When Al-terminated RuAl(100) with one Ru atom 1.3 Å below the surface replaced by Nb is calculated with BEEF-vdW on rescaled rev-vdW-DF2 geometries (remark: the same calculation in rev-vdW-DF2 missed its lab check on pure metals), the substitutional energy of Nb at the Ru site (μ_Nb and μ_Ru from the pure solids) is 1.52 eV and the impurity segregation energy, E(this site) − E(same site type 4.3 Å deep) is 0.99 eV.